Computed values

CaCuSn (Pnma, orthorhombic) was studied in r2SCAN, where its CIELAB lightness L* equals 77, its a* coordinate in CIELAB color space equals -5, its b* (CIELAB color) equals -2 and its C* (CIELAB color) equals 5.
Within r2SCAN, ordered Ag3In0.2Ga0.8 (P4/mmm, tetragonal) is found to have a CIELAB lightness L* of 95, an a* coordinate in CIELAB color space of -5, a b* (CIELAB color) of 16 and a C* (CIELAB color) of 17.
Nb4Ir5Ga (Pmmm, orthorhombic) was studied in r2SCAN, where its CIELAB lightness L* equals 80, its a* coordinate in CIELAB color space equals -1, its b* (CIELAB color) equals -2 and its C* (CIELAB color) equals 3.
Within r2SCAN, Sr3Pd3In (Cmcm, orthorhombic) is found to have a CIELAB lightness L* of 76, an a* coordinate in CIELAB color space of 1, a b* (CIELAB color) of 10 and a C* (CIELAB color) of 10.
ZrTa5Ru6 (P2/m) was studied in r2SCAN, where its CIELAB lightness L* equals 78, its a* coordinate in CIELAB color space equals 1, its b* (CIELAB color) equals -2 and its C* (CIELAB color) equals 2.
Zr6Ru7Ga16 (Fm-3m) was studied in r2SCAN, where its CIELAB lightness L* equals 79, its a* coordinate in CIELAB color space equals -2, its b* (CIELAB color) equals 15 and its C* (CIELAB color) equals 15.
Within r2SCAN, CaPt2ZnGa (I-4m2, tetragonal) is found to have a CIELAB lightness L* of 79, an a* coordinate in CIELAB color space of 4, a b* (CIELAB color) of 3 and a C* (CIELAB color) of 5.
Within r2SCAN, Y2MgHf (P4/mmm, tetragonal) is found to have a CIELAB lightness L* of 80, an a* coordinate in CIELAB color space of -1, a b* (CIELAB color) of 2 and a C* (CIELAB color) of 2.
Within r2SCAN, ZrNiCu (I4mm, tetragonal) is found to have a CIELAB lightness L* of 76, an a* coordinate in CIELAB color space of 0.00, a b* (CIELAB color) of 3 and a C* (CIELAB color) of 3.
Y6AuSe2S3 (C2/m) was studied in r2SCAN, where its CIELAB lightness L* equals 77, its a* coordinate in CIELAB color space equals -1, its b* (CIELAB color) equals 15 and its C* (CIELAB color) equals 15.
Within r2SCAN, CsCl-type YAu is found to have a CIELAB lightness L* of 69, an a* coordinate in CIELAB color space of 5, a b* (CIELAB color) of 11 and a C* (CIELAB color) of 13.
Within r2SCAN, SrCuZn (C2/m) is found to have a CIELAB lightness L* of 84, an a* coordinate in CIELAB color space of -2, a b* (CIELAB color) of 12 and a C* (CIELAB color) of 12.
CaCuAl4 (Cmcm, orthorhombic) was studied in r2SCAN, where its CIELAB lightness L* equals 85, its a* coordinate in CIELAB color space equals 0.00, its b* (CIELAB color) equals -1 and its C* (CIELAB color) equals 1.
Within r2SCAN, BaCa4Mg (P4/mmm) is found to have a CIELAB lightness L* of 83, an a* coordinate in CIELAB color space of 5, a b* (CIELAB color) of 7 and a C* (CIELAB color) of 8.
Within r2SCAN, Sc3Ru (Cmcm, orthorhombic) is found to have a CIELAB lightness L* of 77, an a* coordinate in CIELAB color space of 2, a b* (CIELAB color) of 0.00 and a C* (CIELAB color) of 2.
ThSb2 (P4/nmm, tetragonal) was studied in r²SCAN+rVV10, where its CIELAB lightness L* equals 73, its a* coordinate in CIELAB color space equals 0.00, its b* (CIELAB color) equals -5 and its C* (CIELAB color) equals 5.
Within r2SCAN, Ca2Pt4AlGe3 (P-4m2, tetragonal) is found to have a CIELAB lightness L* of 81, an a* coordinate in CIELAB color space of 1, a b* (CIELAB color) of 10 and a C* (CIELAB color) of 10.
Within r2SCAN, Sc2AuAs (Cmcm, orthorhombic) is found to have a CIELAB lightness L* of 73, an a* coordinate in CIELAB color space of -2, a b* (CIELAB color) of 1 and a C* (CIELAB color) of 2.
cubic DyH2 was studied in r2SCAN, where its CIELAB lightness L* equals 50, its a* coordinate in CIELAB color space equals -12, its b* (CIELAB color) equals -17 and its C* (CIELAB color) equals 21.
In2Po3 (Imm2, orthorhombic) was studied in r²SCAN+rVV10, where its CIELAB lightness L* equals 69, its a* coordinate in CIELAB color space equals -1, its b* (CIELAB color) equals 4 and its C* (CIELAB color) equals 4.
Within r2SCAN, Ti2TaC2 (C2/c, monoclinic) is found to have a CIELAB lightness L* of 75, an a* coordinate in CIELAB color space of 1, a b* (CIELAB color) of 6 and a C* (CIELAB color) of 6.
Within r2SCAN, Pd6Cu5Si (Cmmm) is found to have a CIELAB lightness L* of 82, an a* coordinate in CIELAB color space of 1, a b* (CIELAB color) of 8 and a C* (CIELAB color) of 8.
Within r2SCAN, Pt7InGe2Bi2 (I4/mmm) is found to have a CIELAB lightness L* of 83, an a* coordinate in CIELAB color space of -3, a b* (CIELAB color) of 1 and a C* (CIELAB color) of 3.
Within r²SCAN+rVV10, TlAmS2 (R-3m, rhombohedral) is found to have a CIELAB lightness L* of 60, an a* coordinate in CIELAB color space of -8, a b* (CIELAB color) of 5 and a C* (CIELAB color) of 9.
CuGaAl (P4/nmm, tetragonal) was studied in r2SCAN, where its CIELAB lightness L* equals 77, its a* coordinate in CIELAB color space equals -1, its b* (CIELAB color) equals -18 and its C* (CIELAB color) equals 18.
LaPd2Al2 (I4/mmm, tetragonal) was studied in r2SCAN, where its CIELAB lightness L* equals 83, its a* coordinate in CIELAB color space equals -1, its b* (CIELAB color) equals 17 and its C* (CIELAB color) equals 17.
Within r2SCAN, Zr2NiSiP (P63/mmc, hexagonal) is found to have a CIELAB lightness L* of 73, an a* coordinate in CIELAB color space of 2, a b* (CIELAB color) of 3 and a C* (CIELAB color) of 4.
YCuGa2 (Cmcm, orthorhombic) was studied in r2SCAN, where its CIELAB lightness L* equals 73, its a* coordinate in CIELAB color space equals 0.00, its b* (CIELAB color) equals 2 and its C* (CIELAB color) equals 2.
Within r2SCAN, MnRh4Ir (Cmmm, orthorhombic) is found to have a CIELAB lightness L* of 88, an a* coordinate in CIELAB color space of 1, a b* (CIELAB color) of 2 and a C* (CIELAB color) of 2.
NbMnRhGa (F-43m, cubic) was studied in r2SCAN, where its CIELAB lightness L* equals 79, its a* coordinate in CIELAB color space equals 1, its b* (CIELAB color) equals 3 and its C* (CIELAB color) equals 3.
Within r2SCAN, Sr3Ge2Si2 (Immm) is found to have a CIELAB lightness L* of 60, an a* coordinate in CIELAB color space of 2, a b* (CIELAB color) of -13 and a C* (CIELAB color) of 14.
Within r2SCAN, Nb14AlSn (P4/mmm, tetragonal) is found to have a CIELAB lightness L* of 81, an a* coordinate in CIELAB color space of 3, a b* (CIELAB color) of 6 and a C* (CIELAB color) of 6.